Simulation summary

* HfMoO₄ [I4₁/amd], (110) surface, 7.0 Å thin film: PBEsol+DMFT computed band gap 1.51 eV